Simulation summary

Within DFT (LDA), a substitutional Bi impurity at the Sn site in HfSnO4 (space group Cmmm, no. 65) (doped at 1 in 4, biaxially strained by +3% in the (001) plane (tetragonal {001})) (remark: doubtful) is found to have a net spin moment of the cell of 0.000 μB and a largest spin moment on one atom of 0.000 μB.

Within DFT-PBE, neutral H in an interstitial position in WO3 (space group Pm-3m, no. 221) (supercell of 32 atoms) is found to have a net spin moment of the cell of 1 μB and a largest spin moment on one atom of 0.819 μB.

A substitutional Cu impurity at the Ni site (8-fold site) in IrCo2Ni3Al6 (space group Fmmm, no. 69) (1/6 substitution) was studied in revTPSS (remark: doubtful), where its net spin moment of the cell equals 2.888 μB and its largest spin moment on one atom equals 0.697 μB.

A substitutional Ni impurity at the Co site in H4CoO2Cl2 (space group C2/m, no. 12) (1/4 substitution) was studied in TPSS, where its net spin moment of the cell equals 11 μB and its largest spin moment on one atom equals 2.592 μB.

A neutral P vacancy (next to 4 In) in In3AlP4 (space group Pmm2) (32-atom cell) was studied in DFT-PBEsol (remark: doubtful: the moment doesn't fit the electron count, so bands are partly filled on this k-mesh), where its net spin moment of the cell equals 0.607 μB and its largest spin moment on one atom equals 0.082 μB.

Within DFT (r2SCAN), C substituting for P in Y2PF3 (space group Cmmm) (1 in 4) is found to have a net spin moment of the cell of 1 μB and a largest spin moment on one atom of 0.364 μB.

Within DFT-PBE, a substitutional N impurity at the S site (site 3 of 7) in CdS (space group R3m, no. 160) (14.3% N substitution) is found to have a net spin moment of the cell of 0.991 μB and a largest spin moment on one atom of 0.654 μB.

A substitutional N impurity at the O site (site 2 of 3) in Al2O3 (space group R3m, no. 160) (doped with 4.76% nitrogen and biaxially strained by -2% in the (0001) plane) was studied in DFT-PBE, where its net spin moment of the cell equals 0.998 μB and its largest spin moment on one atom equals 0.512 μB.